| formula | space group | theory | shear modulus [GPa] | Young's modulus [GPa] |
|---|---|---|---|---|
| B33 ZrNi | Cmcm | DFT-r2SCAN | 39 | 107 |
| W₂Re₄B₃ | #72 | DFT-r2SCAN | 179 | 465 |